Relaxed structures from a DFT study of La on Hf's site next to Mg on Hf's site in HfO2 (Pca21)

They can include metastable forms, forms that only their symmetry keeps from distorting, and reference structures, such as a clean host or a free molecule. Many lattices were held, and may come from another functional. Learned potentials proposed many of the starting structures, and made any amorphous part.

A supercell with the defect (46 Hf, 1 La, 1 Mg and 96 O atoms, net moment 1 μB), relaxed in HSE06:
144
Lattice="-5.2461 -10.0602 5.0588 -5.2461 5.0301 -10.1176 5.2461 -5.0301 -10.1176" pbc="T T T"
Hf -0.193 -1.233 -17.675
O -1.327 -4.811 -16.501
O -1.402 0.19 -16.412
O -0.703 -2.17 -15.858
Mg -2.487 -5.856 -15.153
Hf 0.154 -3.888 -15.179
Hf -2.45 -1.174 -15.157
O -3.885 -5.183 -13.893
O -1.214 -4.833 -13.883
O -3.84 -0.169 -13.921
O -1.219 0.191 -13.895
O 0.7 -2.867 -13.353
O -4.539 -2.835 -13.364
O -1.827 -7.312 -13.288
O -1.927 -2.158 -13.344
O -4.318 -7.785 -13.128
Hf -2.809 -3.861 -12.652
Hf -5.402 -6.143 -12.628
Hf -0.145 -6.121 -12.606
Hf 2.438 -3.848 -12.642
Hf -0.176 -1.179 -12.643
Hf -2.793 1.17 -12.641
Hf -2.812 -9.022 -12.545
O -1.383 -9.921 -11.352
O -4.02 -5.216 -11.351
O 1.19 -5.183 -11.361
O 3.742 -4.951 -11.442
O -1.422 -4.844 -11.377
O -4.029 -0.19 -11.394
O -1.406 0.189 -11.378
O -4.04 -10.286 -11.338
O -5.941 -2.161 -10.884
O -5.939 -7.197 -10.824
O -0.685 -7.176 -10.794
O -3.323 -2.86 -10.824
O 1.952 -2.852 -10.828
O -0.697 -2.162 -10.822
O -3.317 2.145 -10.816
O -3.268 -7.963 -10.69
Hf -2.46 -11.27 -10.081
Hf -5.078 -8.891 -10.098
Hf 0.178 -8.874 -10.118
Hf -2.441 -6.211 -10.085
Hf 2.779 -6.23 -10.091
Hf -5.057 -3.823 -10.11
Hf 0.177 -3.834 -10.09
Hf -2.444 -1.174 -10.117
Hf -5.065 1.176 -10.129
O -1.237 -9.844 -8.872
O 1.387 -5.222 -8.85
O -6.442 -4.864 -8.873
O -3.855 -0.213 -8.859
O -6.467 0.172 -8.911
O -1.222 0.176 -8.852
O -3.851 -10.277 -8.834
O -3.84 -5.214 -8.839
O 3.947 -4.948 -8.771
O -1.217 -4.827 -8.849
O -7.1 -2.2 -8.443
O -1.9 -12.244 -8.325
O -4.566 -7.914 -8.28
O 0.706 -7.882 -8.322
O 3.336 -7.269 -8.313
O -7.166 -7.198 -8.307
O -1.929 -7.162 -8.251
O -4.543 -2.855 -8.299
O 0.737 -2.844 -8.302
O -1.916 -2.175 -8.303
O -4.551 2.117 -8.286
Hf -7.924 -3.907 -7.688
Hf -5.453 -1.12 -7.654
Hf -0.164 -11.165 -7.629
Hf -2.809 -8.874 -7.601
Hf 2.446 -8.922 -7.567
Hf -5.404 -6.227 -7.583
Hf -0.168 -6.198 -7.582
Hf -2.809 -3.854 -7.584
Hf 2.463 -3.875 -7.59
Hf -0.178 -1.171 -7.582
Hf -2.804 1.151 -7.577
O 1.176 -10.176 -6.377
O -9.113 -5.239 -6.391
O -4.031 -10.246 -6.32
O -1.428 -9.743 -6.343
O -3.997 -5.255 -6.325
O 1.223 -5.21 -6.328
O -6.582 -4.888 -6.342
O -1.409 -4.811 -6.325
O -4.046 -0.255 -6.312
O -1.406 0.185 -6.317
O -0.727 -11.981 -5.865
O -7.729 -2.634 -5.903
O -6.279 -2.37 -5.861
O -3.34 -7.891 -5.763
O 1.931 -7.887 -5.768
O -5.951 -7.214 -5.764
O 1.914 -2.851 -5.795
O -3.457 -2.838 -5.77
O -0.74 -2.185 -5.786
O -3.332 2.133 -5.771
O -0.68 -7.152 -5.745
Hf -2.449 -11.169 -5.085
Hf -5.072 -8.895 -5.051
Hf 0.17 -8.888 -5.063
Hf -7.693 -6.222 -5.06
Hf -2.426 -6.218 -5.068
Hf 0.171 -3.857 -5.061
Hf -2.452 -1.18 -5.053
La 0.135 -13.806 -5.017
Hf -5.064 -3.975 -5.045
O -3.845 -10.253 -3.783
O -1.251 -9.844 -3.797
O -3.855 -5.216 -3.808
O -6.476 -4.876 -3.779
O -1.224 -4.835 -3.813
O -3.834 -0.191 -3.785
O -1.199 0.176 -3.798
O -9.046 -5.328 -3.701
O -1.791 -12.304 -3.333
O -4.654 -2.834 -3.279
O -1.935 -2.187 -3.266
O -4.54 -7.901 -3.238
O -7.151 -7.244 -3.222
O -1.937 -7.179 -3.236
O 0.701 -2.853 -3.244
Hf -0.17 -6.194 -2.551
Hf -2.803 -8.883 -2.525
Hf -5.427 -6.245 -2.498
Hf -2.805 -3.861 -2.539
Hf -0.159 -1.167 -2.507
O -4.039 -10.247 -1.271
O -1.407 -9.87 -1.268
O -4.028 -5.215 -1.294
O -1.407 -4.813 -1.303
O -3.335 -2.854 -0.767
O -3.336 -7.898 -0.705
O -5.936 -7.215 -0.681
O -0.673 -2.156 -0.702
Hf -2.44 -11.256 -0.012
Hf -5.063 -8.904 0.028
Hf -2.439 -6.198 -0.048
O -3.825 -10.247 1.222
O -3.826 -5.219 1.22
O -4.485 -7.905 1.951
